NiPd$_{2}$RuSi$_{4}$ [Pm]; PET-OMat-S (machine-learned potential); atomic volume 14 Å³/atom
BiPd$_{2}$Gd$_{2}$ [P4/mbm]; PBE+U; atomic volume 24 Å³/atom
CoAl3 [P4/mmm]; PET-OMat-S (machine-learned potential); atomic volume 14 Å³/atom
MgHg2ZnTe4 [Pm], at 3 GPa; PBEsol; atomic volume 31 Å³/atom